{"formula": "barium platinum nitride Ba6PtN", "sg": "P-31m", "xc": "r2SCAN+rVV10", "dNN(Ba–N) [Å]": 2.78, "dNN(Ba–Pt) [Å]": 3.05}
{"formula": "MgZr2Ga intermetallic", "sg": "P4/mmm", "xc": "r2SCAN", "dNN(Mg–Zr) [Å]": 3.03, "dNN(Zr–Ga) [Å]": 3.03}
{"formula": "La3AuZn3 intermetallic", "sg": "Imm2", "xc": "r2SCAN", "dNN(Au–Zn) [Å]": 2.67, "closest Zn–Zn contact distance [Å]": 2.68, "dNN(La–Zn) [Å]": 3.13, "dNN(La–Au) [Å]": 3.16}
{"formula": "lithium silver lead chloride Li2AgPbCl6", "sg": "C2/c", "xc": "r2SCAN+rVV10", "dNN(Li–Cl) [Å]": 2.31, "dNN(Ag–Cl) [Å]": 2.43, "dNN(Pb–Cl) [Å]": 2.97}
{"formula": "scandium manganese germanide ScMnGe2", "sg": "Immm", "xc": "r2SCAN", "closest Ge–Ge contact distance [Å]": 2.42, "dNN(Mn–Ge) [Å]": 2.50, "dNN(Sc–Ge) [Å]": 2.72}
{"formula": "cesium cobalt oxide Cs3CoO2", "sg": "Pnma", "xc": "r2SCAN+rVV10", "dNN(Co–O) [Å]": 1.75, "dNN(Cs–O) [Å]": 2.89}
{"formula": "Gd2Zn17 intermetallic", "sg": "P63/mmc", "xc": "r2SCAN", "closest Zn–Zn contact distance [Å]": 2.52, "dNN(Gd–Zn) [Å]": 3.04}
{"formula": "AlSCl7 (trichlorosulfonium tetrachloroaluminate)", "sg": "Pc", "xc": "r2SCAN+rVV10", "dNN(S–Cl) [Å]": 2.01, "dNN(Al–Cl) [Å]": 2.13}
{"formula": "Sc2Mg2Pd intermetallic", "sg": "I4/mmm", "xc": "r2SCAN", "dNN(Sc–Pd) [Å]": 2.83, "closest Mg–Mg contact distance [Å]": 3.07}
{"formula": "Na6Cl5F", "sg": "C2/m", "xc": "r2SCAN", "dNN(Na–F) [Å]": 2.50, "dNN(Na–Cl) [Å]": 2.71}
{"formula": "Mg2PtZn", "sg": "Pmmn", "xc": "r2SCAN", "dNN(Mg–Zn) [Å]": 2.69, "dNN(Mg–Pt) [Å]": 2.78}
{"formula": "actinium bismuth sulfide AcBi3S6", "sg": "P21/m", "xc": "r2SCAN+rVV10", "dNN(Bi–S) [Å]": 2.67, "dNN(Ac–S) [Å]": 3.02}